Li₄TeSeO₈ (#17) by DFT (LDA) (remark: doubtful: it includes the strain energy of another functional's geometry) → energy relative to the composition-weighted average of Li₂TeO₄ and Li₂SeO₄ in their P4122 forms 6.728 meV atom⁻¹